Ti3Cr2C2N3 in R-3m, neutral C vacancy, 40-atom cell / hybrid DFT (HSE06) / cell spin magnetic moment 18.02 Bohr magnetons / maximum local spin moment 2.505 Bohr magnetons
Sc<sub>2</sub>NbB<sub>6</sub> in P6/mmm, No. 191 / DFT (r2SCAN) / electronic density of states near the Fermi level (within about 0.4 eV) 0.171 states/eV per atom / Voigt–Reuss–Hill shear modulus 239.3 GPa / Hill-averaged Young's modulus 533.3 GPa / second-order elastic constant C<sub>11</sub> 587.5 GPa / second-order elastic constant C<sub>12</sub> 46.51 GPa / second-order elastic constant C<sub>13</sub> 96.18 GPa
PdIn2 in Fm-3m, (111) surface, 11.0 Å film / TM (remark: doubtful: it includes the strain energy of another functional's geometry) / surface energy 1.01 J/m^2
Li<sub>3</sub>AgLu<sub>4</sub>Te<sub>8</sub> in P-3m1, No. 164 / SCAN+rVV10 / effective mass of electrons 0.43 mₑ
HfNb<sub>3</sub>WC<sub>5</sub> in R3m, No. 160, Zr<sub>W</sub>, substitution level 1/4 / hybrid DFT (HSE06) / substitution energy -2.98 eV
chalcostibite CuSbS<sub>2</sub> in Pnma, No. 62, Ge<sub>S</sub> (3-fold site), substitution level 1/16 / DFT (r2SCAN) (remark: doubtful) / substitution energy 2.23 eV
Ca<sub>2</sub>Rh<sub>4</sub>AlSi<sub>3</sub> in C222, No. 21, Sb<sub>Si</sub> (4-fold site), substitution level 1/9 / r²SCAN+SOC / electronic density of states near the Fermi level (within about 0.4 eV) 0.410 states/eV per atom
Ir<sub>4</sub>PtCu in Amm2, No. 38 / r²SCAN+SOC / V/N 14.1 Å³/atom
HfZr<sub>2</sub> in P6/mmm, No. 191 / N12 / electronic density of states near the Fermi level (within about 0.4 eV) 0.909 states/eV per atom
La<sub>4</sub>AsTe<sub>3</sub> in I4/mmm, No. 139 / PET-MAD-S 1.6 (machine-learned potential) / B<sub>0</sub> 59 GPa
La8PtPd5 in I-4, neutral Pd vacancy (site 1 of 2), 28-atom cell, from the pure elements / r²SCAN+SOC (remark: doubtful: it includes the strain energy of another functional's geometry) / formation enthalpy 1.77 eV
PtNi<sub>8</sub>(110) in I4/mmm, No. 139, 10.6-Å-thick slab / hybrid DFT (HSE06) (remark: doubtful: the cells may be in different spin or electronic states, so their differences needn't come from the stated change) / electronic density of states near the Fermi level (within about 0.2 eV) 0.270 states/eV per atom / spin polarisation of the electronic states near the Fermi level -15.50 % / maximum local spin moment 1.069 Bohr magnetons